harmonic transition-state theory on RPBE//rev-vdW-DF2 predicts that the NH3* + F* → NH2* + HF* step on the (100) surface of Ir has a log10 of the backward rate constant in s⁻¹ (300 °C, per site at unit coverages) of 3.3.
harmonic transition-state theory on r2SCAN+rVV10//rev-vdW-DF2 gives the dissociation of adsorbed SiH3Cl into adsorbed SiH3 and Cl on CO-precovered Co/Si-terminated CoSi(100) (3.4 CO/nm²) (1.17 nm² surface supercell) (remark: the same calculation in rev-vdW-DF2 missed its lab check on clean surfaces' barriers; the barrier may be too high, as the path starts above the reactants' lowest state; the slab's lower magnetic state isn't used) a log10 of the backward rate constant in s⁻¹ (300 °C, per site at unit coverages) of 6.8 and a log10 of the reaction probability per collision from the gas (300 °C, if the layer doesn't block it) of 0.0.
harmonic transition-state theory on RPBE//rev-vdW-DF2 gives SiH3CH3* → CH3* + SiH3* on the Ni/Si-terminated NiSi(111) surface with 0.6 iPr-dad nm⁻² preadsorbed (1.54 nm² cell, iPr-dad: 1,4-diisopropyl-1,4-diazabutadiene) (remark: a lower path, on which other bonds change too, may exist) a log10 of the backward rate constant in s⁻¹ (300 °C, per site at unit coverages) of -14.2 and a log10 of the reaction probability per collision from the gas (300 °C, if the layer doesn't block it) of -21.7.
harmonic transition-state theory on optB88-vdW//rev-vdW-DF2 gives the reaction CN* → C* + N* on Al/Co-terminated CoAl(110) precovered with 4.4 N per nm² (0.91 nm² surface supercell) (remark: the same calculation in rev-vdW-DF2 missed its lab check on clean surfaces' barriers; the program warned about an electronic state; the layer rearranges into a higher form than its reference, and a lower one may exist; the surface itself rearranges) a log10 of the backward rate constant in s⁻¹ (300 °C, per site at unit coverages) of 5.5.
harmonic transition-state theory on rev-vdW-DF2 gives the reaction Ru(C6H6)(chd)* → Ru(cyclo[CCHCHCHCHCH])(chd)* + H* on Ru(10-11) (chd: 1,3-cyclohexadiene) (remark: this method missed its lab check on barriers; an adsorbate's ring lies on the surface, and has nearly left its metal) a log10 of the backward rate constant in s⁻¹ (300 °C, per site at unit coverages) of -18.3.
harmonic transition-state theory on optB88-vdW//rev-vdW-DF2 gives the surface dissociation step SiFN(CH3)2* + * → SiN(CH3)2* + F* on Co/Si-terminated CoSi2(110) (remark: the same calculation in rev-vdW-DF2 missed its lab check on barriers) a log10 of the backward rate constant in s⁻¹ (300 °C, per site at unit coverages) of 5.7.
harmonic transition-state theory on r2SCAN+rVV10//rev-vdW-DF2 predicts that the reaction O2* → 2 O* on Rh(111) precovered with 9.9 O per nm² (1.01 nm² cell) (remark: the same calculation in rev-vdW-DF2 missed its lab check on clean surfaces' barriers; the layer rearranges into a higher form than its reference, and a lower one may exist; the search may have missed a lower arrangement of the layer; the slab's lower magnetic state isn't used) has a log10 of the backward rate constant in s⁻¹ (300 °C, per site at unit coverages) of -10.5.